[an NMR calculation (GIPAW in PBEsol)] tetragonal MgAl2GeN4 [I-42m], element: Mg: largest span of ²⁵Mg's shielding = 7.6 ppm